Computed values

DFT (PBE) gives a (110) film of AlCu (about 8 Å thick, with Ni for the outermost Al) a work function of 4.59 eV.
DFT (PBE) gives Sr3ZrNb2O9 (space group P-3m1) (remark: doubtful: the cell and its end members may not have kept one structure) an energy of mixing from SrNbO3 and SrZrO3 in the Pm-3m structure of 10.05 meV/atom.
PBE+D3(BJ) predicts that the (10-11) face of akimotoite (MgSiO3) (space group #148) (3.9 Å thick film) (remark: doubtful: it includes the strain energy of another functional's geometry) has a surface energy of 1.86 J/m2.
DFT (PBEsol) predicts that the (11-20) face of NiCu (space group #187) (8.6 Å thick film) (remark: doubtful) has a spin polarisation near the Fermi level of -52.23 %.
DFT-LDA predicts that a neutral missing Sc atom in Sc2InN3 (space group #139) (30-atom simulation cell) (remark: doubtful: the moment doesn't fit the electron count, so bands are partly filled on this k-mesh) has a net spin moment of the cell of 1.938 μB and a largest spin moment on one atom of 0.222 μB.
DFT-LDA gives the (11-20) face of PtNi2Cu2Al5 (space group #156) (4.0 Å thick film) a surface energy of 1.71 J/m2.
PET-MAD-S 1.6 (machine-learned potential) predicts that zinc-blende Sn0.5Ge0.5 has a bulk modulus of 49 GPa.
DFT (PBEsol) predicts that Ga2Al2As3Sb (space group #160) has a bulk modulus of 65 GPa.
PBE+D2 predicts that a two-dimensional structure of bulk Janus 3R-MoSSe (N = 2 layers) (remark: doubtful) has an electron affinity of 4.89 eV.
DFT-LDA gives the (010) face of AgSe (space group #15) (6.2 Å thick film) a density of states at the Fermi level of 0.897 states/eV per atom.
DFT (PBE) gives the (11-20) face of hexagonal LiO (space group #194) (6.3 Å thick film) an electron affinity of 2.09 eV.
DFT (PBE) gives the (100) face of ordered W0.5Mo0.5N (space group #44) (5.7 Å thick film) a work function of 4.43 eV.